According to HSE06 ΔSCF on r²SCAN+rVV10 geometries, an N atom (in a molecule with no bond to the surface; bonded to 3 H; accepting an H bond from O, donating an H bond to O) of intact adsorbed NH3 on α-cristobalite SiO2(101) with 4.9 Q³ silanols/nm² (areal coverage of 0.61 per square nanometer) (remark: not checked against measurements) has a N 1s CLS relative to N coordinated to 3 H in an isolated NH3 molecule of 0.33 eV.
At the transition-state theory on rev-vdW-DF2//r²SCAN+rVV10 level, the reaction HfCp(OMe)3 → Hf(C5H5)(OMe)2* + OMe* (HfCp(OMe)3 = (cyclopentadienyl)trimethoxohafnium) at a full inhibitor layer of acetic acid (bound by AcOH → C2H3O2* + ½ H2; 7.4 per nm²), less one molecule per cell, on clean W(110) (supercell area 1.48 nm², p_gas = 10 Pa) (remark: not checked against measurements; from a constrained structure, not a true saddle; the final products' energy is unknown; the inhibitors move aside, over an unknown barrier; with estimated vibrations) shows a log₁₀ of the net reaction rate per surface site (s⁻¹) at 150 °C, side reactions ignored of -48.1, a log₁₀ of the net reaction rate per surface site (s⁻¹) at 250 °C, side reactions ignored of -40.1 and a log₁₀ of the net reaction rate per surface site (s⁻¹) at 350 °C, side reactions ignored of -34.6.
At the HSE06 hybrid DFT level, an interstitial N2 molecule in a-InZnO with In:Zn = 1:2 (for E_F at the CB minimum and a reservoir of N2 gas, at the edge of a void where it settles at charge 0 as undissociated N2, one N having zero metal coordination and its partner attached to Zn at 2.29 Å) (remark: a learned potential made the glass; not checked against measurements; without dispersion; one site in one model) shows a formation energy in charge state 0 of 2.71 eV.
At the r2SCAN meta-GGA level, P42/nmc-phase Hf0.5Zr0.5O2 whose cation sites are 6.25% Ba and whose O sites are 3.12% vacant, the vacancies compensating the dopant (lattice-matched to the polar phase's (001) plane under -2% biaxial strain, own minimum-energy orientation, cation disorder from a single Hf15Zr15Ba2O62 SQS) (remark: the same calculation in r2SCAN+rVV10 missed its lab check; the tetragonal cell is distorted, and is tetragonal only on average) shows a mean strain-clamped static permittivity, electronic plus ionic of 27.3, an out-of-plane static k value at fixed strain (4-fold axis perpendicular to the film plane) of 23.5, a lowest principal static dielectric constant at constant strain of 23.0, an ε_2^S (static, ε_1^S ≤ ε_2^S ≤ ε_3^S, principal values) of 28.3 and a maximum principal value of the clamped static dielectric tensor (constant strain) of 30.5.
At the LAK + Boltzmann transport with a constant relaxation time level, tetragonal Hf4CuP (P4/mcc) (relaxed using the r2SCAN functional) (remark: the same calculation in r2SCAN missed its lab check on Hall coefficients for a constant mean free path) shows a normal Hall coefficient at 295 K (low field along a, negative for n-type conduction) of 2.05 ×10⁻¹⁰ m³/C, a 295 K low-field ordinary Hall coefficient (B along c, electrons negative, holes positive) of 3.71 ×10⁻¹⁰ m³/C and an orientationally averaged weak-field ordinary Hall coefficient at 295 K of 2.60 ×10⁻¹⁰ m³/C.
At the a collision-limit estimate on CCSD(T)//PBE0-D3(BJ) level, the gas-phase reaction GeCl(NH2)3 → Ge(NH2)3 + Cl (remark: not checked against measurements) shows a log10 of the upper limit to the high-pressure-limit rate constant (s⁻¹) at 200 °C of -28.8, a log10 of the upper limit to the high-pressure-limit rate constant (s⁻¹) at 300 °C of -20.8 and a log10 of the upper limit to the high-pressure-limit rate constant (s⁻¹) at 400 °C of -15.2.
According to RPBE ΔSCF on r²SCAN+rVV10 geometries, a C atom (bonded to H, 2 C and Hf; one of 5 alike) of gaseous (cyclopentadienyl)tris(dimethylamido)hafnium (HfCp(NMe2)3) (in the isolated-molecule limit) (remark: its lab check passed, but lacked some of these elements) has a C 1s BE (vs. E_vac, one-point calibration to experiment) of 289.84 eV and a C 1s CLS relative to C coordinated to 4 H in an isolated CH4 molecule of -1.00 eV.
According to scalar-relativistic r²SCAN, an isolated pair of neutral Se and W atoms (lowest electronic state found, the interaction energy over the bare nuclei's repulsion) (remark: not checked against measurements; lacks spin-orbit coupling, which matters here) has a Coulomb screening factor for atoms 1 Å apart of 0.00538, a Coulomb screening factor for atoms 1.1 Å apart of 0.00377, a Coulomb screening factor for atoms 1.2 Å apart of 0.00265, a Coulomb screening factor for atoms 1.3 Å apart of 0.00183, a Coulomb screening factor for atoms 1.4 Å apart of 0.00120 and a Coulomb screening factor for atoms 1.5 Å apart of 0.000742.
According to r2SCAN meta-GGA, B bound to the Al vacancy in cubic cobalt aluminide (Pm-3m) (8 Co and 6 Al around B, counting Al vacancy formation relative to pure Al, B chemical potential set by its α-rhombohedral phase) (remark: not checked against measurements; run without spin, though r2SCAN would give the crystal moments) has a solution energy without ZPE correction of 2.25 eV.
According to RPBE ΔSCF on r²SCAN+rVV10 geometries, an F atom (in F3W; bonded to W) of the adsorbed product of the step WF4* → WF3* + F* (earlier: WF6 dissociates at its bond to F, then the fragment gives F to the face) on clean Ru(0001) (areal coverage of 0.99 per square nanometer) (remark: its lab check passed, but had no case like this; the product may have lower forms) has an E_B(F 1s) (E_F = 0, calibrated to one experimental line) of 683.61 eV.
According to HSE06-D3//r²SCAN+rVV10, atomic Cl adsorbed on bare amorphous Al2O3 (surface concentration 0.90E14 cm-2) (remark: not checked against measurements; one small patch, and a learned potential made the glass) has an adsorption energy (negative if bound) of -1.63 eV and an adsorption energy relative to ½ Cl2 of -0.31 eV.
At the HSE06//r²SCAN+rVV10 level, the surface formed by adsorbing H atoms on bare bixbyite In2O3(111) at an areal density of 4.5 nm⁻² (periodic surface cell, 1.78 nm² in area) (remark: a rebuilt layer, which a real surface needn't reach; electrons probably enter the slab's conduction band, so it's sensitive to the cell and method; its electronic state is in doubt) shows a vacuum-level shift ΔE_vac from the unmodified surface, with the slab-interior potential as reference of -0.82 eV.
According to GGA-PBEsol, La,Gd-codoped polar orthorhombic (Pca2_1) HfO2 with La on 3.12% and Gd on 3.12% of the cation sites and compensating vacancies on 1.56% of the O sites (unstressed, a single quasi-random Hf30LaGdO63 supercell, uniform P reversal in which polar and spacer layers trade places) (remark: not checked against measurements) has an end-point energy difference of the switching path (final minus initial) at fixed dopant arrangement of 17.8 meV per formula unit and a ferroelectric polarization P_s along c, half of the total reversal 2P_s of 48.5 μC/cm2.
According to transition-state theory on rev-vdW-DF2//r²SCAN+rVV10, the reaction SiMe3(OMe) → C4H11OSi* + H* (by C-H scission; SiMe3(OMe) = methoxytrimethylsilane) on clean Cu(111) (supercell area 0.88 nm², p_gas = 10 Pa) (remark: this method missed its lab check on sticking probabilities; assumes that the H is carried off) has a log₁₀ of the net reaction rate per surface site (s⁻¹) at 150 °C, side reactions ignored of -9.9, a log₁₀ of the net reaction rate per surface site (s⁻¹) at 250 °C, side reactions ignored of -8.1, a log₁₀ of the net reaction rate per surface site (s⁻¹) at 350 °C, side reactions ignored of -6.9 and a log₁₀ of the net reaction rate per surface site (s⁻¹) at 450 °C, side reactions ignored of -6.0.
At the r²SCAN-D4/SMD//B3LYP-D4 level, water attack facilitated by H2SO4(aq) on the SiN_x model cluster Si(NH2)3-N(SiH3)2 with rupture of the Si–N bond (1 M pre-complexed etchant, +3 explicit H2O, associative route) (remark: this method missed its lab check; probably overstates the barrier, as another protonated group would leave first; ωB97M-V's Si-N barriers are far below those from measured etch rates) shows a Gibbs energy of activation at 25 °C taken as the largest increase from the reactants or any preceding minimum on or off the reaction path of 80.9 kJ mol⁻¹ and a log10 of the pseudo-first-order Eyring rate constant per bond in s⁻¹ at 25 °C and 1 mol/L preassociated etchant of -1.4.
According to PBE0-D3(BJ)/SMD//B3LYP-D4, Si–H bond cleavage by H2O in the Si(GeH3)(SiH3)2–H cluster model of SiGe in aqueous solution (neat H₂O, associative path, 3 added explicit H₂O) (remark: this method missed its lab check; in ωB97M-V/SMD it lies below a neighboring minimum, so is no barrier from that side) has a ΔG(separated reactants → TS1) for Si-O formation with 2 H transfers at 25 °C of 103.7 kJ mol⁻¹.